Computed values

We ran transition-state theory on rev-vdW-DF2//r2SCAN+rVV10 (no better than guessing on published processes) on the initial uptake of MoO2Cl2 with no inhibitor on W(110) bearing 0.5 ML O at threefold hollow sites, (2×1) ordered, versus amorphous HfO₂ terminated by 6.7 OH per nm² (precursor at 10 Pa) (remark: this method missed its lab check on sticking probabilities; first steps on ideal surfaces, not a film's selectivity; one patch of a glass that a learned potential made; this approach missed its lab check on selectivity) and found that its log₁₀ of the ratio of uptake rates, O-covered W to HfO₂, at 250 °C is 0.0 and its log₁₀ of the ratio of uptake rates, O-covered W to HfO₂, at 400 °C is -0.7.